Calculated properties

| formula | symmetry | case | functional | remark | result |
|---|---|---|---|---|---|
| a-In-Ga-Zn-O (In:Ga:Zn = 3:1:2) containing an O_i defect | - | site with a peroxide configuration at q = 0, O–Ga = 1.89 Å and O–In = 2.25 Å on one O, O–In = 2.29 and 2.31 Å on the other, E<sub>F</sub> at the CBM, referenced to ½O<sub>2</sub> | hybrid DFT (HSE06) | a learned potential made the glass; not checked against measurements, and a related check on crystals missed; one site in one model | formation energy (charge 0) 0.73 eV; formation energy (charge -2) -0.74 eV |
| the reaction SiI3OCH(CH2N(CH3)2)(CH3)* → SiI2OCH(CH2N(CH3)2)(CH3)* + I* on Si-terminated NiSi2(111) | - | - | RPBE//rev-vdW-DF2 | - | energy of the transition state relative to the gas-phase reactant 0.74 eV |
| Mo(110) (clean surface) | - | C atom (bonded to 2 H and 2 C) of intact adsorbed (2,4-dimethylpentadienyl)(ethylcyclopentadienyl)ruthenium, areal coverage of 0.89 per square nanometer | r²SCAN on r²SCAN+rVV10 geometries | partly dissociated, with a bond stretched by over 18% | Bader charge of C (ground state) 0.09 e |
| TiSi<sub>2</sub> | No. 63 | H<sub>i</sub> center, additional low-energy H_i geometry, neighbours Si ×2 and Ti ×2, nearest pristine-lattice Si site at 1.56 Å | DFT (r2SCAN) | - | shortest H-Si distance 1.71 Å; shortest H-Ti distance 1.91 Å |
| amorphous phase of InGaZnO<sub>4</sub> (270 K/ps quench) | - | O atom (neighbours Ga at 1.83 Å (which has 4 O), Ga at 1.86 Å (3 O), Zn at 1.97 Å (4 O); 3.02 Å from the defect) at an O vacancy (charge 0; the missing O was bonded to 1 In, 1 Ga and 1 Zn; nearest metals Zn at 1.3 Å, Ga at 2.0 Å, In at 2.4 Å, Ga at 3.2 Å and Ga at 3.5 Å) | DFT (r2SCAN) | such values missed their lab check; a learned potential made the glass | quadrupole coupling C_Q of ¹⁷O 3.59 MHz; field-gradient asymmetry η 0.45 |
| [AlCl2(OH)(H2O)3] dissolved in water | - | octahedral, singlet | ωB97M-V/SMD//B3LYP-D4 with no outer waters | - | lowest Wiberg bond order from Al to Cl 0.61; highest Wiberg bond order from Al to Cl 0.63; Wiberg bond order from Al to hydroxide 0.55; lowest Wiberg bond order from Al to water 0.29; highest Wiberg bond order from Al to water 0.31 |
| amorphous In<sub>2</sub>O<sub>3</sub> containing an O_i defect | - | at a site where it rests at charge 0 as a peroxide ion, with O bonded to In at 2.17 Å, In at 2.46 Å, In at 2.46 Å, and O bonded to In at 2.12 Å, In at 2.22 Å, Fermi level at the conduction band minimum, against ½O2 | HSE06 (relaxed in HSE06) | a learned potential made the glass; not checked against measurements, and a related check on crystals missed; one site in one model; includes a lasting rearrangement of the glass | formation energy (charge 0) 0.87 eV; formation energy (charge -1) 0.95 eV; formation energy (charge -2) 0.12 eV |
| Si(100)-(2×1), with one H on each dimer atom | - | reaction Ru(tmm)(CO)3 → Ru(tmm)(CO)2* + CO (Ru(tmm)(CO)3 = tricarbonyl(trimethylenemethane)ruthenium), 1.18 nm² cell | ωB97M-V//r²SCAN+rVV10 | r2SCAN+rVV10 missed its lab check on barriers | activation barrier (from the adsorbed state) 1.62 eV; transition-state energy (relative to the separated reactants) 1.13 eV |
| rhombohedral Sb2Te3 | R-3m | interstitial H | r²SCAN+rVV10 with HSE06 band edges | a lower state may be missing; this method missed its lab check | highest stable charge 1 e; lowest stable charge -1 e |
| coincidence interface of Si-terminated CoSi2(111) with Ti(0001) | - | 7:12 surface cells in registry, relative rotation 10.9°, titanium strained by -2.2% and -2.2% | RPBE | the same calculation in r2SCAN missed its lab check; an idealized interface; the partner has distorted; the interface was relaxed in a higher electronic state; its electronic or magnetic state is unsure | work of adhesion 3.50 J/m² |
| bare Mo(110) versus amorphous SiO2 with 4.1 OH per nm² | - | initial uptake of diethylzinc after the inhibitor (dimethylamino)trimethylsilane (100 Pa; a full layer wherever it stays), precursor at 10 Pa | transition-state theory on optB88-vdW//r²SCAN+rVV10 (no better than guessing on published processes) | r2SCAN+rVV10 missed its lab check on sticking probabilities; first steps on ideal surfaces, not a film's selectivity; one patch of a glass that a learned potential made; the slab has a lower form; this approach missed its lab check on selectivity; uptake on Mo(110) may be too high; uptake on SiO2 may be too high | log10 of the uptake rate on Mo(110) over that on SiO2 (150 °C) 11.4; log10 of the uptake rate on Mo(110) over that on SiO2 (250 °C) 10.2 |
| gas-phase reaction SiH<sub>3</sub>N(CH<sub>3</sub>)<sub>2</sub> + N<sub>2</sub>H<sub>4</sub> → SiH<sub>3</sub>NHNH<sub>2</sub> + HN(CH<sub>3</sub>)<sub>2</sub> | - | - | transition-state theory with Eckart tunneling on ωB97M-V//ωB97X-D3(BJ) | this method missed its lab check on rates | log10 of the rate constant in cm³ molecule⁻¹ s⁻¹ (100 °C, high-pressure limit) -28.1; log10 of the rate constant in cm³ molecule⁻¹ s⁻¹ (200 °C, high-pressure limit) -25.4; log10 of the rate constant in cm³ molecule⁻¹ s⁻¹ (300 °C, high-pressure limit) -23.6; log10 of the rate constant in cm³ molecule⁻¹ s⁻¹ (400 °C, high-pressure limit) -22.2 |
| bare m-HfO<sub>2</sub>(-111) surface | - | Cl atom (bonded to Zr) of intact adsorbed ZrCl4, areal coverage of 0.76 per square nanometer | PBEsol ΔSCF on r²SCAN+rVV10 geometries | not checked against measurements; partly dissociated, with a bond stretched by over 18% | core-level Cl 2p3/2 binding-energy shift (relative to Cl bonded to Zr in gaseous ZrCl4) -2.19 eV |
| M-phase (P21/c) Hf<sub>0.5</sub>Zr<sub>0.5</sub>O<sub>2</sub> (111) film with 5 layers of metal ions and vacuum on both sides | - | alternating Hf/Zr layers, coverage of 1 H<sub>2</sub>O per 49 Å² surface cell on each side | one-shot HSE06 on r²SCAN+rVV10 orbitals and geometries | this method missed its lab check; sensitive to the arrangement of H; the k-mesh can miss a band edge | ionisation energy (from the bulk band edge, face with the higher vacuum level) 7.83 eV; ionisation energy (from the bulk band edge, face with the lower vacuum level) 7.81 eV |
| the gas-phase dissociative electron attachment e⁻ + AlCl(OH)2 → Al(OH)2 + Cl⁻ | - | - | CCSD(T)//ωB97X-D3(BJ) | not checked against measurements | thermochemical threshold energy at 0 K 1.59 eV |
| SiHCH<sub>3</sub>/MoSi<sub>2</sub>(10-11) (hexagonal phase, Si termination) | - | - | r²SCAN+rVV10//rev-vdW-DF2 | the same calculation in rev-vdW-DF2 missed its lab check | formation energy (against CH4(g), SiH4(g) and H2(g)) -0.73 eV |
| dissociation of adsorbed AlH(CH<sub>3</sub>)<sub>2</sub>F into adsorbed AlH(CH<sub>3</sub>)F and CH<sub>3</sub> on the Al-terminated RuAl(100) surface | - | - | rev-vdW-DF2 | an earlier saddle may be higher | Al-C distance in the transition state (breaking bond) 3.79 Å; magnitude of the transition state's imaginary frequency (rigid slab) 184 cm-1; net Bader charge on the adsorbate in the transition state -1.24 e; zero-point correction to the forward barrier -0.02 eV |
| Cs + Ir system (two neutral atoms in free space) | - | lowest state found, referenced to the free atoms | scalar-relativistic ωB97M-V | not checked against measurements | interaction energy (0.9 Å apart) 534.8 eV; interaction energy (1 Å apart) 336.8 eV; interaction energy (1.1 Å apart) 212.5 eV |
| gaseous CH3N(CH3)CH2CHNCH3 | - | - | PBE0-D3(BJ) | - | dipole moment 0.95 D; HOMO energy -6.40 eV; theoretical HOMO-LUMO gap 6.22 eV; zero-point energy 447.1 kJ/mol; standard entropy at 298 K 381 J/(mol K) |
| atomic Cl adlayer on the Ni/Si-terminated NiSi(010) surface (b < a < c) | - | supercell area of 1.16 nm² | r²SCAN+rVV10//rev-vdW-DF2 | not checked against measurements | mean formation energy per adsorbate (11.3 per nm², against Cl2(g)) -1.77 eV |
| gaseous ZrCl(NMe2) | - | name: chloro(dimethylamido)zirconium | ωB97M-V without VV10//ωB97X-D3(BJ) | not checked against measurements; a ground state's spin is unsure | mean static electronic polarizability 18.5 Å³ |
| AlN | P63mc | recoiling N atom, wurtzite structure, bonded to 4 Al, 192-atom cell at 0 K, kicked about 3° off [10-10], 59° from pointing at a bonded neighbour, on a line that passes 0.5 Å from the Al atom 3.6 Å ahead | r²SCAN molecular dynamics | - | greatest kinetic energy of any other atom (after a recoil of 11.9 eV) 1.1 eV; greatest kinetic energy of any other atom (after a recoil of 14.3 eV) 2.0 eV; greatest kinetic energy of any other atom (after a recoil of 15.7 eV) 0.8 eV; greatest kinetic energy of any other atom (after a recoil of 17.2 eV) 1.3 eV |
| H<sub>2</sub>* -> 2 H* on Al-terminated Al<sub>3</sub>Ti(110) | - | - | r²SCAN+rVV10//rev-vdW-DF2 | not checked against measurements | reaction energy (each species adsorbed separately) -0.32 eV |
| CuAu-I ordered In<sub>0.5</sub>Ga<sub>0.5</sub>As | - | Pt<sub>Ga</sub> center, spin-polarized, total moment 1 μB at charge state 0 and 0 μB at charge state -1 | DD-r²SCAN | such values missed their lab check | emission width at 0 K (hole capture at charge -1) 0.10 eV |